Formula	Symmetry	System	Method	Remark	Static permittivity
BrCs₃F₂	P-3m1	(10-10) in-plane biaxial strain of -3%	DFT (r2SCAN)	-	7
Mg₃SeTe₃Zn	Pmm2	-	DFT (r2SCAN)	-	8
Ba₂Se₅Si	Cm	-	DFT (PBEsol)	doubtful	15
AlBN₂	R3m	at p = 1.5 GPa	DFT (PBEsol)	-	10
Ba₂O₄Pd	Cmmm	-	DFT (r2SCAN)	doubtful	17
GaSSe₂TeYZn	P1	-	DFT (PBEsol)	doubtful	19
K2TeO4	I4/mmm	-	DFT (PBEsol)	-	13
Br₂HgI₂Na₂	P1	-	DFT (PBEsol)	-	6
Mg2SO	Cmmm	-	DFT (PBEsol)	-	7
CuFrO₂	Cmcm	-	PBEsol+U	-	8
cadmium cyanamide	R-3m	-0.75% uniaxial strain parallel to [11-20]	DFT (r2SCAN)	-	11
Ba₃O₉PbZr₂	P-3m1	(0001) in-plane biaxial strain of -1.5%	DFT (r2SCAN)	-	38